Calculated properties

Formula	Symmetry	Case	Functional	Remark	Substitution energy [eV]
Mg3ZnO4	Pm-3m	Ag on the Zn site, 1 in 4	r²SCAN	doubtful: it includes the strain energy of another functional's geometry	3.95